{"compound": "C₆H₃₄B₂₀N₂O₂", "space_group": "P1̄, #2", "method": "r2SCAN+rVV10", "electron mass (at 22° from [110]) [m_e]": 18, "electron mass (at 26° from [1−11]) [m_e]": 28}
{"compound": "La₄Co₃Al₁₆", "space_group": "P4/mmm, #123", "method": "DFT-r2SCAN", "electrons per atom (filled shells, La 5d)": 2.8, "band centre from the Fermi level (filled shells, La 5d) [eV]": -2.39, "electrons per atom (filled shells, La 4f)": 0.2, "band centre from the Fermi level (filled shells, La 4f) [eV]": -1.45, "electrons per atom (filled shells, Co 3d)": 8.0, "band centre from the Fermi level (filled shells, Co 3d) [eV]": -1.61}
{"compound": "Mg₂Pd₄InSn", "space_group": "R3̄m, #166", "method": "DFT-r2SCAN", "field gradient Vzz (Mg) [×10²¹ V/m²]": -0.03, "field gradient Vzz (In) [×10²¹ V/m²]": 0.88, "field gradient's asymmetry (In)": 0.00, "quadrupole coupling size (In) [MHz]": 16.4, "highest NQR line (In) [MHz]": 2.74, "field gradient Vzz (Sn) [×10²¹ V/m²]": -0.94}
{"compound": "Sr₂Pb₂GdCu₃O₈", "space_group": "P4/mmm, #123", "method": "DFT-r2SCAN", "electron mass (in the ab plane) [m_e]": 0.69, "electron mass (along c) [m_e]": 2.8}
{"compound": "W₄Mo₃", "space_group": "I4/mmm, #139", "method": "DFT-r2SCAN", "resistivity times mean free path along worst axis [×10⁻¹⁶ Ω m²]": 8.93}
{"compound": "La3RhAl3Si2", "space_group": "P-62m", "method": "DFT-r2SCAN", "elastic constant (C11) [GPa]": 111, "elastic constant (C12) [GPa]": 52.7, "elastic constant (C13) [GPa]": 62.6, "elastic constant (C33) [GPa]": 165, "elastic constant (C44) [GPa]": 76.6}
{"compound": "Y4P3Se", "space_group": "I4/mmm", "method": "DFT-r2SCAN", "electrons per atom (filled shells, Y 4d)": 2.0, "electrons per atom (filled shells, P 3p)": 4.0, "band centre from the Fermi level (filled shells, P 3p) [eV]": -3.03, "electrons per atom (filled shells, Se 4p)": 4.6, "band centre from the Fermi level (filled shells, Se 4p) [eV]": -4.83}
{"compound": "HfAu4Zn2", "space_group": "R-3m", "method": "DFT-r2SCAN", "states at the Fermi level [per eV per atom]": 0.40}
{"compound": "Li2Sr4Cd3P6", "space_group": "Cmcm", "method": "r2SCAN with spin–orbit coupling", "valence spin splitting [meV]": 0.00, "valence spin splitting coefficient α [eV Å]": 0.00, "conduction spin splitting [meV]": 0.00, "conduction spin splitting coefficient α [eV Å]": 0.00}
{"compound": "Li₂PtSb", "space_group": "F4̄3m, #216", "method": "DFT-r2SCAN", "electrons per atom (filled shells, Pt 5d)": 9.3, "band centre from the Fermi level (filled shells, Pt 5d) [eV]": -3.29, "electrons per atom (filled shells, Sb 5s)": 1.6, "band centre from the Fermi level (filled shells, Sb 5s) [eV]": -10.20, "electrons per atom (filled shells, Sb 5p)": 4.0, "band centre from the Fermi level (filled shells, Sb 5p) [eV]": -3.67}
{"compound": "ZnAl2GeN4", "space_group": "I-42m", "method": "DFT-r2SCAN", "electron mass (in the ab plane) [m_e]": 0.26, "electron mass (along c) [m_e]": 0.33}
{"compound": "C₂H₂BF₃IN", "space_group": "P2₁/c, #14", "method": "r2SCAN+rVV10", "formation energy [eV per atom]": -1.16}